Calculated properties

Calculations on an O atom (bonded to 1 In and 2 Ga; 3.14 Å from the defect) at an O vacancy (charge +2; the missing O was bonded to 2 In and 1 Ga; nearest metals In at 2.1 Å, In at 2.7 Å, Ga at 3.0 Å, Ga at 3.1 Å and Ga at 3.2 Å) in amorphous In-Ga oxide (In:Ga = 1:1) with HSE06 on r2SCAN geometries (remark: such values missed their lab check; a learned potential made the glass; includes a lasting rearrangement of the glass) yield a quadrupole coupling C_Q of ¹⁷O of -5.19 MHz. With rev-vdW-DF2//r2SCAN+rVV10, we obtain for pre-fluorinated monoclinic ZrO<sub>2</sub>(-111) (rearranged, F-bearing) that has lost 4.5 O/nm² and gained 2 F in place of each lost atom (surface unit cell of 1.33 nm²) (remark: a rebuilt layer, which a real surface needn't reach) a shift of the vacuum level from the unmodified surface (against the potential deep in the slab) of -0.57 eV. With r2SCAN with semicore states, we obtain for an O atom (bonded to 3 In and 1 Zn at 2.07 to 2.18 Å) in In-Ga-Zn oxide (amorphous, 5:1:3 metal atomic ratio) (undefected host, quenched structure no. 4) (remark: such values missed their lab check; a learned potential made the glass; the sign means little, as η is near 1) a quadrupole coupling C_Q of ¹⁷O of -2.18 MHz. With transition-state theory on optB88-vdW//r2SCAN+rVV10, we obtain for the reaction Hf(NEtMe)4 → C12H31HfN4* + H* (by C-H scission, on the surface's metal atoms; Hf(NEtMe)4 = tetrakis(ethylmethylamido)hafnium) on Ru(0001), with a quarter layer of O in hcp hollows (2×2) (1.01 nm² cell, gas at 10 Pa) (remark: r2SCAN+rVV10 missed its lab check on sticking probabilities; assumes that the H is carried off; crowded by its periodic images; with estimated vibrations) a log10 of the net rate per site in s⁻¹, ignoring competing reactions (150 °C) of 4.1, a log10 of the net rate per site in s⁻¹, ignoring competing reactions (250 °C) of 4.1, a log10 of the net rate per site in s⁻¹, ignoring competing reactions (350 °C) of 4.0 and a log10 of the net rate per site in s⁻¹, ignoring competing reactions (450 °C) of 4.0. With PBE0-D3(BJ) on r2SCAN+rVV10 geometries, we obtain for the reaction Si-O + H2O → Si-OH + H-O of one molecule with one Si-O bond in low-k organosilicate glass (SiCOH) with a 1:1 CH3:Si ratio (Si<sub>22</sub>C<sub>22</sub>O<sub>33</sub>H<sub>66</sub> supercell) (one representative site, d(Si–O) = 1.63 Å, ∠Si–O–Si = 130°, attacked Si bound to 3 O + 1 C, leaving O to 2 Si) (remark: barely checked against measurements; the glass is a bond-switching model; probably about 0.2 eV too low, to judge by coupled cluster on molecules) a transition-state energy (relative to the free gas and the empty glass) of 1.33 eV and an activation barrier (from the molecule's lowest state beside the bond) of 1.71 eV. Calculations on (2,4-dimethylpentadienyl)(ethylcyclopentadienyl)ruthenium adsorbed on amorphous SiO2 with 4.1 Si-CH3 per nm² (adsorbed as the whole molecule, 0.69 per square nanometre) with rev-vdW-DF2//r2SCAN+rVV10 (remark: not checked against measurements; one small patch, and a learned potential made the glass) yield an adsorption energy (negative if bound) of -0.63 eV. Calculations on Al substituting for Ga at the (110) antiphase boundary in GaAs (space group F-43m, #216) (slid along the fault plane from the ideal geometry, net charge 0, vs. the equivalent bulk site) with HSE06 on r2SCAN geometries (VASP) (remark: not checked against measurements) yield a site energy (0.9 Å from the fault's middle, beside 1 Ga and 3 As) of 0.247 eV, a site energy (3.0 Å from the fault's middle, beside 4 As) of 0.008 eV and a site energy (5.0 Å from the fault's middle, beside 4 As) of 0.003 eV. Calculations on vacancy-mediated migration of platinum in MoSi<sub>2</sub> (space group I4/mmm, #139) (Mo-substitutional, in a pair with V_Mo, rich limits at Δμ<sub>i</sub> = 0 or zero vacancy formation energy, whichever is reached first, without other compounds) with PBEsol on r2SCAN geometries (remark: the same calculation in r2SCAN missed its lab check; may not be converged with the cell's size; an upper bound; diffusion in real samples may be far faster) yield an activation energy of diffusion with equilibrium vacancies (Mo-rich) of 9.71 eV and an activation energy of diffusion with equilibrium vacancies (Si-rich) of 7.91 eV. Calculations on interstitial H in a non-crystalline In-Ga-Zn mixed oxide (In:Ga:Zn = 2:2:1 by moles of metal) (sample #2, 168 atoms) with HISS + transition-state theory with r2SCAN prefactors (remark: a learned potential made the glass; the activation energy is too high, to judge by measurements) yield an activation energy of the defect's diffusivity (charge +1, 100 to 400 °C) of 1.77 eV and a log10 of the diffusivity's Arrhenius prefactor in cm²/s (charge +1, 100 to 400 °C) of -0.1. With LAK on r2SCAN geometries, we obtain for an O atom (neighbours Ga at 1.87 Å (which has 4 O), Ga at 1.88 Å (4 O), Ga at 1.89 Å (4 O); 2.96 Å from the defect) at an O vacancy holding one H (charge 0; as H on metal; the missing O was bonded to 2 Ga and 1 Zn; nearest metals Ga at 1.8 Å, Zn at 2.0 Å, Ga at 2.2 Å, Ga at 2.6 Å and Ga at 2.8 Å) in amorphous Ga-Zn oxide (Ga:Zn = 5:1) (remark: not checked against measurements; a learned potential made the glass; this form is never the stable one in HSE06) an isotropic ¹⁷O hyperfine coupling of -95.0 MHz, a principal ¹⁷O hyperfine value (smallest in size) of -88.0 MHz, a principal ¹⁷O hyperfine value (middle in size) of -88.0 MHz and a principal ¹⁷O hyperfine value (largest in size) of -109 MHz. With transition-state theory on r2SCAN+rVV10, we obtain for the reaction Hf(NMe2)4 → C8H23HfN4* + H* (by C-H scission; Hf(NMe2)4 = tetrakis(dimethylamido)hafnium) at a full inhibitor layer of 1-octanethiol (bound by OctSH → C8H17S* + ½ H2; 6.1 per nm²) on clean Cu(111) (1.48 nm² supercell, gas pressure 10 Pa) (remark: not checked against measurements; a structure isn't fully relaxed; a surface atom is drawn up, over an unknown barrier; from a constrained structure, not a true saddle; its electronic state is in doubt; the final products' energy is unknown; with estimated vibrations) a log10 of the net rate per site in s⁻¹, ignoring competing reactions (150 °C) of -58.1, a log10 of the net rate per site in s⁻¹, ignoring competing reactions (250 °C) of -48.0 and a log10 of the net rate per site in s⁻¹, ignoring competing reactions (350 °C) of -41.2. With PBEsol on HSE06 geometries, we obtain for manganese on the hafnium site in monoclinic HfO<sub>2</sub> (space group P2<sub>1</sub>/c, #14) (charge 0, spin 3/2, about C1 symmetry, nucleus: Hf with 7 O at 2.04 to 2.22 Å, 3.1 Å from the atom with the most spin) (remark: hardly checked against measurements for such a metal; the isotropic part lacks core polarization) an isotropic ¹⁷⁷Hf hyperfine coupling a of 9.77 MHz and an axial ¹⁷⁷Hf hyperfine coupling b (A∥ = a + 2b) of 0.67 MHz.